| Compound | Symmetry | System | Method | Remark | A_iso(¹⁷⁷Hf) [MHz] | ¹⁷⁷Hf dipolar HFC A_dip (A∥ = A_iso + 2A_dip) [MHz] |
|---|---|---|---|---|---|---|
| zircon-type hafnium silicate | - | H at an interstitial site next to H at an interstitial site, charge -1, spin 1/2, about C2 symmetry, nucleus: Hf with 8 O at 2.11 to 2.31 Å, 3.1 Å from the atom with the most spin, mean of 2 alike | PBEsol on HSE06 geometries | this charge is never the stable one; the isotropic part lacks core polarization | 8.68 | 0.38 |
| baddeleyite-type hafnium oxide | - | substitutional Mo on the Hf site, charge 0, spin 1, about C1 symmetry, nucleus: Hf with 7 O at 2.04 to 2.24 Å, 3.41 Å from the atom with the most spin | HSE06 hybrid DFT | hardly checked against measurements for such a metal; the isotropic part lacks core polarization | 5.06 | 0.26 |
| HZO (HfZrO4) | Pc, monoclinic | substitutional La on the Zr site, polar orthorhombic phase, Hf and Zr in alternate (001) planes, charge 0, spin 1/2, about C1 symmetry, nucleus: Hf with 7 O at 2.02 to 2.27 Å, 4.02 Å from the atom with the most spin | r²SCAN on HSE06 geometries | a lower, rearranged state exists; the isotropic part lacks core polarization | 13.2 | 4.94 |